Computed values

Q: What does DFT-HSE06 give for Sc on Hf's site next to a vacancy of O in monoclinic HfO2 in P21/c (charge 0, spin 1/2, on the O site with 3 Hf at a mean 2.08 Å, about C1 symmetry, nucleus: Hf with 6 O at 2.04 to 2.22 Å, 3.43 Å from the atom with the most spin)?
A: The N↑ − N↓ in the atom's Voronoi cell is 0.210 electrons, the s contribution to the site's PAW-sphere spin magnetisation is 0.003 electrons, the p-projected spin magnetization within the atom's PAW sphere is 0.006 electrons and the d-projected spin magnetization within the atom's PAW sphere is 0.094 electrons.